Computed values

amorphous InGaZnO4 cooled from the melt at 3 K/ps, O atom (bonded to 1 In and 3 Zn at 2.00 to 2.18 Å), defect-free quenched configuration #5
functional: DFT-r2SCAN
remark: such values missed their lab check; a learned potential made the glass
¹⁷O NMR quadrupolar coupling parameter C_Q: 2.56 MHz
electric field gradient asymmetry parameter: 0.51